| crystal | system | theory | remark | result |
|---|---|---|---|---|
| the aqueous cleavage of the Si-O bond of Si(OH)F2-OSiH3 (a cluster model of SiO2) by F⁻ | no further explicit waters, etchant at 1 mol/L, associative path | ωB97M-V/SMD//B3LYP-D4 | this method missed its lab check; with so few waters the separated reactants lie too high, so the etchant seems too reactive | ΔG(separated reactants → reactant complex) at 25 °C -59.6 kJ mol⁻¹; Gibbs free energy of the first transition state (Si-F bond formation and H transfer) relative to the separated reactants at 25 °C -33.6 kJ mol⁻¹; free energy ΔG of the reaction intermediate referenced to infinitely separated reactants (adduct, 25 °C) -96.4 kJ mol⁻¹; Gibbs free energy of TS2 (Si–O bond cleavage with H transfer) relative to the separated reactants at 25 °C -3.1 kJ mol⁻¹; ΔGPC relative to isolated reactants (T = 25 °C) -51.4 kJ mol⁻¹ |
| aqueous-phase hydrolysis of the Si-O linkage by water in the Si(OSiH₃)₃-OH cluster representing SiO₂ | 3 further explicit waters, in pure water, associative path | PBE0-D3(BJ)/SMD//B3LYP-D4 | this method missed its lab check | ΔG(separated reactants → reactant complex) at 25 °C 11.7 kJ mol⁻¹; relative Gibbs energy of intermediate 1 (adduct, 25 °C, separated reactants = 0) 58.8 kJ mol⁻¹; free energy of intermediate 2 (an adduct) with respect to the isolated reactants at 25 °C 77.0 kJ mol⁻¹; free energy of adduct intermediate IM3 with respect to the isolated reactants at 25 °C 59.9 kJ mol⁻¹; ΔGPC relative to isolated reactants (T = 25 °C) 13.3 kJ mol⁻¹ |
| aqueous-phase hydrolysis of the Ge-Si linkage by water in the Ge(SiH₃)₂(OH)-SiH₃ cluster representing SiGe | 3 further explicit waters, in pure water, direct path with no adduct | PBE0-D3(BJ)/SMD//B3LYP-D4 | this method missed its lab check | ΔG(separated reactants → reactant complex) at 25 °C 7.6 kJ mol⁻¹; relative free energy of the TS (Ge-O formation, Ge-Si cleavage and H transfer, separated reactants = 0, 25 °C) 159.8 kJ mol⁻¹; ΔGPC relative to isolated reactants (T = 25 °C) 16.7 kJ mol⁻¹ |
| the aqueous cleavage of the Si-O bond of SiF3-OSi(OH)3 (a cluster model of SiO2) by NH3 | 3 further explicit waters, etchant at 1 mol/L, associative path | LC-ωPBE-D3(BJ)/SMD//B3LYP-D4 | this method missed its lab check | ΔG(separated reactants → reactant complex) at 25 °C 14.2 kJ mol⁻¹; ΔG_TS1 relative to the sum of the isolated reactants (Si–N bond making, T = 25 °C) 30.0 kJ mol⁻¹; relative Gibbs energy of intermediate 1 (adduct, 25 °C, separated reactants = 0) -17.1 kJ mol⁻¹; G_rel(TS2) at 25 °C (Si–O bond making, isolated reactants = 0) 10.4 kJ mol⁻¹; free energy of intermediate 2 (an adduct) with respect to the isolated reactants at 25 °C -16.3 kJ mol⁻¹; free energy of adduct intermediate IM3 with respect to the isolated reactants at 25 °C 12.7 kJ mol⁻¹ |
| aqueous cleavage of the Si-H bond of SiH-H on an edge of a ten-atom cage cut from silicon and capped with H, as on a (100) face (a cluster model of silicon) by OH⁻ | 3 further explicit waters, etchant at 1 mol/L, associative path | r2SCAN-D4/SMD//B3LYP-D4 | this method missed its lab check | ΔG(separated reactants → reactant complex) at 25 °C 28.5 kJ mol⁻¹; ΔG_TS1 relative to the sum of the isolated reactants (Si–O bond making, T = 25 °C) 53.7 kJ mol⁻¹; relative Gibbs energy of intermediate 1 (adduct, 25 °C, separated reactants = 0) 26.8 kJ mol⁻¹; ΔG_TS2 relative to the free reactants (Si-H breaking, T = 25 °C) 63.5 kJ mol⁻¹; Gibbs energy of the 2nd intermediate with respect to the infinitely separated reactants at 25 °C (bond ruptured, new group attached to the centre) 40.1 kJ mol⁻¹; ΔGPC relative to isolated reactants (T = 25 °C) -66.1 kJ mol⁻¹ |
| OH⁻ attack on an In(OH)F(H₂O)-OIn(OH)₂(H₂O) cluster representing In₂O₃ with In–O bond rupture in aqueous medium | 3 further explicit waters, etchant at 1 mol/L, hydrolysis | PBE0-D3(BJ)/SMD//B3LYP-D4 | this method missed its lab check; includes the metal's uptake of water; the metal may hold too few waters; forms with a further bridge, which can be much lower, were left out | ΔG(separated reactants → reactant complex) at 25 °C -65.9 kJ mol⁻¹; Gibbs energy of the activated complex for indium–oxygen bond rupture minus that of the isolated reactants at 25 °C -36.8 kJ mol⁻¹; ΔGPC relative to isolated reactants (T = 25 °C) -52.1 kJ mol⁻¹ |
| HCl-mediated In–O bond scission in the In₂O₃ model cluster In(OH)F(H₂O)-OIn(OH)₂(H₂O) in water | 3 further explicit waters, etchant at 1 mol/L, its parts already together, a path on which the metal first binds the new group | LC-ωPBE-D3(BJ)/SMD//B3LYP-D4 | this method missed its lab check; includes the metal's uptake of water; the metal may hold too few waters; forms with a further bridge, which can be much lower, were left out | ΔG(separated reactants → reactant complex) at 25 °C -91.6 kJ mol⁻¹; ΔG_TS1 relative to the sum of the isolated reactants (In–Cl bond making, T = 25 °C) -48.4 kJ mol⁻¹; Gibbs free energy change from the separated reactants to the bond-intact intermediate bearing a new non-water ligand on the metal center at 25 °C -110.6 kJ mol⁻¹; ΔG_TS2 relative to the free reactants (In-O breaking, T = 25 °C) -69.6 kJ mol⁻¹; ΔGPC relative to isolated reactants (T = 25 °C) -74.4 kJ mol⁻¹ |
| reaction of aqueous HF with Si(GeH₃)(SiH₃)₂-H (a cluster model of SiGe) that breaks the Si-H bond | 3 further explicit waters, etchant at 1 mol/L, associative path | ωB97M-V/SMD//B3LYP-D4 | this method missed its lab check | ΔG(separated reactants → reactant complex) at 25 °C 31.5 kJ mol⁻¹; free energy ΔG of the reaction intermediate referenced to infinitely separated reactants (adduct, 25 °C) 81.1 kJ mol⁻¹; G(TS2) − G(separated reactants) for the Si–H bond-breaking and H-transfer step at 25 °C 90.0 kJ mol⁻¹; ΔGPC relative to isolated reactants (T = 25 °C) -24.2 kJ mol⁻¹ |
| H₃PO₄-assisted hydrolysis of the Si–N bond of SiF-NH at a corner of the Si₄(NH)₆ cage (silicon nitride cluster model, other corners H-terminated) in aqueous solution | 3 further explicit waters, etchant at 1 mol/L, associative path | PBE0-D3(BJ)/SMD//B3LYP-D4 | this method missed its lab check | ΔG(separated reactants → reactant complex) at 25 °C 5.3 kJ mol⁻¹; ΔG_TS1 relative to the sum of the isolated reactants (Si–O bond making, T = 25 °C) 17.0 kJ mol⁻¹; relative Gibbs energy of intermediate 1 (adduct, 25 °C, separated reactants = 0) -8.2 kJ mol⁻¹; free energy of intermediate 2 (an adduct) with respect to the isolated reactants at 25 °C -23.2 kJ mol⁻¹; free energy of adduct intermediate IM3 with respect to the isolated reactants at 25 °C -46.5 kJ mol⁻¹; G_rel of the 4th TS (Si–N bond-breaking step, 25 °C, separated reactants as reference) -38.7 kJ mol⁻¹ |
| OH⁻-induced rupture of the Si–Si bond in the model SiGe cluster SiH(GeH₃)₂-SiH₃ in water | 3 further explicit waters, etchant at 1 mol/L, associative path | ωB97M-V/C-PCM//B3LYP-D4 | this method missed its lab check | ΔG(separated reactants → reactant complex) at 25 °C 42.1 kJ mol⁻¹; ΔG_TS1 relative to the sum of the isolated reactants (Si–O bond making, T = 25 °C) 43.7 kJ mol⁻¹; relative Gibbs energy of intermediate 1 (adduct, 25 °C, separated reactants = 0) 14.3 kJ mol⁻¹; G(TS2) − G(separated reactants) for the Si–Si bond-breaking step at 25 °C 50.8 kJ mol⁻¹; Gibbs energy of the 2nd intermediate with respect to the infinitely separated reactants at 25 °C (bond ruptured, new group attached to the centre) 37.0 kJ mol⁻¹; ΔGPC relative to isolated reactants (T = 25 °C) -57.4 kJ mol⁻¹ |
| the aqueous cleavage of the Si-O bond of Si(CH=CH2)(OH)2-OSiH3 (a cluster model of a low-k film or a silane's monolayer) by water (helped by H3PO4) | 3 further explicit waters, etchant at 1 mol/L, associative path | ωB97M-V/C-PCM//B3LYP-D4 | this method missed its lab check | ΔG(separated reactants → reactant complex) at 25 °C 11.1 kJ mol⁻¹; ΔG_TS1 relative to the sum of the isolated reactants (Si–O bond making, T = 25 °C) 75.9 kJ mol⁻¹; relative Gibbs energy of intermediate 1 (adduct, 25 °C, separated reactants = 0) 69.0 kJ mol⁻¹; free energy of intermediate 2 (an adduct) with respect to the isolated reactants at 25 °C 91.9 kJ mol⁻¹; ΔG‡ for Si-O cleavage with H transfer via TS3 measured from the separated reactants at 25 °C 95.8 kJ mol⁻¹; ΔGPC relative to isolated reactants (T = 25 °C) 54.8 kJ mol⁻¹ |
| the aqueous oxidation of the Ga-P bond of Ga(OH)2(H2O)-PH2 (a cluster model of GaP) by HO2⁻ | 3 further explicit waters, etchant at 1 mol/L, multistep oxidation | ωB97M-V/C-PCM//B3LYP-D4 | this method missed its lab check; includes the metal's uptake of water; the metal may hold too few waters | ΔG(separated reactants → reactant complex) at 25 °C -67.1 kJ mol⁻¹; Gibbs energy of the first intermediate relative to the separated reactants (with the bond whole and no new group other than water on the metal after the oxidant has split, 25 °C) -312.9 kJ/mol; ΔG(TS2, 2 H transfers) vs. separated reactants at 25 °C -312.9 kJ mol⁻¹; Gibbs energy of the second intermediate relative to the separated reactants (with the bond whole and no new group other than water on the metal after the oxidant has split, 25 °C) -385.7 kJ/mol; Gibbs energy of the third transition state relative to the separated reactants (Ga-O forms, Ga-P breaks and 2 H transfers, 25 °C) -321.1 kJ/mol; ΔGPC relative to isolated reactants (T = 25 °C) -416.0 kJ mol⁻¹ |